Calculated properties

Compound  Case  Theory  Proportion of Sc 3d character in the extra electron's orbital at the rearranged anion geometry [%]  Proportion of Sc 4s character in the extra electron's orbital at the rearranged anion geometry [%]  Fraction of the rearranged anion's excess-electron orbital lying outside the occupied free-atom shells [%]  Root-mean-square radius of the orbital occupied by the excess electron in the rearranged anion [Å]
gaseous Sc(iPr)Cl2  name: dichloro(isopropyl)scandium  ωB97M-V//ωB97X-D3(BJ)  58  26  15  1.7